First-principles data

We ran r²SCAN+rVV10 on a gain peak (mostly the C-H stretch of CH bonded to two C and Ru) in the infrared difference spectrum (after less before, reacting groups only, field normal to the surface, 20 cm-1 line width) of the step O-H* + RuCp2 → O-Ru(C5H5)* + CpH on hydroxylated m-HfO2(-111) with 2.3 terminal and 2.3 bridging OH groups per nm² (1.3 nm² cell) (remark: not checked against measurements; the product may have lower forms) and found that its per-cell gain in infrared absorption intensity, given as that of one equally tall line is 1.5 km/mol.
When Sn on P's site in InAlP2 (P-4m2) is calculated with r²SCAN with HSE06 band edges (remark: a charge may not be stable; this method missed its lab check), the (2+/+) level relative to the valence band maximum is 0.05 eV and the (2+/+) level's depth below the conduction band minimum is 2.21 eV.
We ran transition-state theory on ωB97M-V//r²SCAN+rVV10 on the reaction SnH4(g) + H* → SnH3* + H2(g) (exchange with a surface group; the molecule's Sn atom gives one of its own H atoms to the leaving group, and takes the surface's) at a surface Si atom at a step's edge on H-terminated Si(001)-(2×1) with nonrebonded SB steps (4.73 nm² cell) (remark: not checked against measurements) and found that its lg(k/s⁻¹), adsorbed state → TS, at 800 °C is 3.2.
We ran ωB97M(2) with measured sublimation enthalpies on the reaction Rh(MeCp)(chd)(g) + 15/2 H2(g) → Rh(s) + C6H6(g) + 6 CH4(g) (chd: 1,3-cyclohexadiene) (remark: the same calculation in ωB97M-V missed its lab check) and found that its ΔrH(298 K) is -5.86 eV.
We ran optB86b-vdW on r²SCAN geometries on Cr migration by the vacancy mechanism in RuAl (Pm-3m) (on Al's site, paired with a vacancy of Al) (remark: not checked against measurements; activation energies built on it missed their lab check) and found that its migration energy for three-dimensional diffusion is 3.36 eV and its peak energy of the highest impurity–vacancy exchange step, measured from the most strongly bound impurity–vacancy pair is 3.36 eV.
When the aqueous cleavage of the Si-H bond of SiH2(NH2)-H (a cluster model of hydrogen-rich nitride or polysilazane) by HF (3 further explicit waters, etchant at 1 mol/L, associative path) is calculated with B3LYP-D4/C-PCM (remark: this method missed its lab check; probably overstates the barrier, as another protonated group would leave first), the free-energy increase ΔG at 25 °C between the two states identified by ωB97M-V as setting the barrier is 112.7 kJ mol⁻¹.
We ran rev-vdW-DF2 on the band of the bend of OH bonded to Ru and Si (one mode per cell) at the reacting site after the step O-Ru(C5H5)(CO)2* + H2O → O-Ru(OH)(CO)2* + CpH (earlier: RuCpEt(CO)2 binds at O-H and loses Et as C2H6) on α-cristobalite SiO2(101) with 4.9 single silanols per nm² (1.6 nm² cell) (remark: not checked against measurements; the product may have lower forms) and found that its infrared intensity per cell for polarization perpendicular to the surface is 43 km/mol.
We ran rev-vdW-DF2 on CHOH/Ir(211) with 1.6 EtCp nm⁻² preadsorbed (1.82 nm² cell) and found that its Bader net charge Q_ads is -0.17 e, its adsorbate-induced work function change is 0.04 eV and its highest unscaled harmonic adsorbate frequency ω_max is 3295 1/cm.